When BiAlO₃(112̄0) [R3c]/Ta₂O₅(100) [C2/c] is calculated with r2SCAN+rVV10 with HSE06 band edges, the conduction band lineup (BiAlO₃ measured from Ta₂O₅) is -0.49 eV.

We ran r2SCAN with HSE06 band edges on a niobium atom occupying a tungsten lattice site in V₂WO₈ [Cm, no. 8] (at the allowed chemical potentials that minimize its formation energy) and found that its defect formation energy E^f for a mid-gap Fermi level is 1.41 eV.

When ZrCoAs₂ [P4/nmm, no. 129] is calculated with r2SCAN with spin–orbit coupling, the local orbital moment on Zr for spin quantisation along the c axis is 0.002 Bohr magnetons, the Zr orbital magnetic moment (spin quantization axis along a) is 0.005 Bohr magnetons and the Co orbital magnetic moment (spin quantization axis along a) is 0.038 Bohr magnetons.

We ran DFT-r2SCAN on La₂PtCu₄Ge₃ [P4̄m2, no. 115] and found that its zz component of the Pt electric-field-gradient tensor in its principal axis system is 19.4 ×10²¹ V/m² and its EFG asymmetry parameter η at the Pt site is 0.00.

When Cu₂PuBr₈ [C2/m, no. 12] is calculated with r2SCAN+rVV10 shifted to the HSE06 gap, the direct absorption coefficient at 589 nm is 30 per μm.

When copper in an interstitial position in monoclinic hafnium dioxide [P2₁/c, no. 14] is calculated with r2SCAN with HSE06 band edges (remark: further charges may be stable), the (3+/2+) triple donor level above the valence band is 1.02 eV.

We ran DFT-r2SCAN on amorphous As16Se53Te31 and found that its static dielectric constant ε_0 is 14.297.

We ran DFT-HSE06 on TlPbPmBr₆ [P3̄1c, no. 163] (remark: 4f levels left out) and found that its theoretical band gap in the presence of spin-orbit coupling is 3.62 eV and its theoretical smallest direct gap including spin–orbit coupling (SOC) is 3.62 eV.

When PdAuBi [I4mm] is calculated with DFT-r2SCAN, the zz component of the Au electric-field-gradient tensor in its principal axis system is -9.40 ×10²¹ V/m² and the EFG asymmetry parameter η at the Au site is 0.00.

When W₂MoTe₄Se₂ [P3m1, no. 156] is calculated with r2SCAN+rVV10 and r2SCAN, the polaron mass for holes is 0.76 mₑ.

We ran GW (G0W0 from HSE06) on AgIn₃As₂S₂ [P4̄m2, no. 115] and found that its theoretical direct gap E_g^dir is 0.97 eV, its theoretical band gap in the presence of spin-orbit coupling is 0.94 eV and its theoretical smallest direct gap including spin–orbit coupling (SOC) is 0.94 eV.

We ran DFT-HSE06 on La₇ReCl₁₂ [R3̄, no. 148] and found that its theoretical direct gap E_g^dir is 0.64 eV and its theoretical band gap in the presence of spin-orbit coupling is 0.60 eV.

When Na₂CrPuS₄ [P2/m, no. 10] is calculated with DFT-r2SCAN, the zz component of the Cr electric-field-gradient tensor in its principal axis system is -0.71 ×10²¹ V/m², the EFG asymmetry parameter η at the Cr site is 0.61, the magnitude of C_Q(Cr) is 2.56 MHz and the maximum chromium nuclear quadrupole resonance (NQR) frequency is 1.36 MHz.

We ran r2SCAN with HSE06 band edges on the gallium self-interstitial in Ga₃AlN₄ [Cm, no. 8] (at the allowed chemical potentials that minimize its formation energy) and found that its formation energy (charge +3, Fermi level at VBM) is 0.35 eV, its formation energy (charge +2, Fermi level at VBM) is 3.01 eV and its formation energy (charge +1, Fermi level at VBM) is 5.38 eV.

When the 197Au Mössbauer spectrum of Ba₅IrAu₂ [C2/c, no. 15] is calculated with DFT-r2SCAN, the Au quadrupole splitting is -1.15 mm/s, the zz component of the Au electric-field-gradient tensor in its principal axis system is -10.1 ×10²¹ V/m² and the EFG asymmetry parameter η at the Au site is 0.68.

We ran r2SCAN+rVV10 with HSE06 band edges on Pnma Cd2GeAs4(001) on Pm-3m SrMnO3(100) and found that its valence band lineup (Cd₂GeAs₄ measured from SrMnO₃) is 1.47 eV and its conduction band lineup (Cd₂GeAs₄ measured from SrMnO₃) is 0.25 eV.

When the MoN/GaN(0001̄) metal-semiconductor junction is calculated with DFT-r2SCAN, the areal energy density of the interface is -0.12 J/m^2.

When Mg₂ScMoO₆ [P1, no. 1] is calculated with r2SCAN+U, the rms displacement of Mg along the a axis at 298 K is 0.071 angstrom, the rms displacement of Mg along the b axis at 298 K is 0.072 angstrom, the Mg c-axis RMS displacement at 298 K is 0.075 angstrom, the rms displacement of Sc along the a axis at 298 K is 0.063 angstrom, the rms displacement of Sc along the b axis at 298 K is 0.064 angstrom and the Sc c-axis RMS displacement at 298 K is 0.065 angstrom.

When Zr₆AuC₄ [Cmcm, no. 63] is calculated with DFT-r2SCAN, the zz component of the Au electric-field-gradient tensor in its principal axis system is 27.3 ×10²¹ V/m², the EFG asymmetry parameter η at the Au site is 0.91, the magnitude of C_Q(Au) is 361 MHz and the maximum gold nuclear quadrupole resonance (NQR) frequency is 204 MHz.

When calcium nickel nitride (CaNiN) [P4₂/mmc, no. 131] is calculated with DFT-r2SCAN, the energy above the ground-state hull is 0.0 meV/atom, the cohesion energy is 4.61 eV per atom, the density of states at the Fermi energy is 0.05 per eV per atom, the band-structure Sommerfeld coefficient γ_band is 0.33 mJ/(mol K²) and the density is 4.26 g cm⁻³.

When holes in cubic perovskite CsYbF₃ is calculated with HSE06 with spin–orbit coupling (remark: The holes are so heavy that they may hop rather than move in bands, which the calculation assumes), the thermoelectric power (TEP) at 300 K with doping of 1e+20 per cubic centimetre is 477 μV K⁻¹ and the thermoelectric power (TEP) at 300 K with doping of 1e+21 per cubic centimetre is 282 μV K⁻¹.

We ran r2SCAN with spin–orbit coupling on TlSrMnCl5 [C2/c] and found that its Mn orbital moment for magnetization along [1 0 −0.05] is 0.005 Bohr magnetons and its orbital magnetic moment of manganese with spins along the b axis is 0.004 Bohr magnetons.

When Ba₃Ta₆Si₄O₂₆ [P6̄2m, no. 189] (at 600 kelvin) is calculated with DFT-r2SCAN, the median v_g (heat carriers) is 2.5 km/s.

When Ta on Zr's site in monoclinic ZrO2 [P21/c] (in the growth that favours it most) is calculated with r2SCAN with HSE06 band edges, the formation energy (charge 0, Fermi level at VBM) is 0.42 eV.